Simulation summary

## Cu4Si5O12 [I-4]
r²SCAN results
density: 1.99 g/cc
decomposition energy (negative if stable): 129 meV per atom
crystal binding energy relative to isolated atoms: 5.65 eV/atom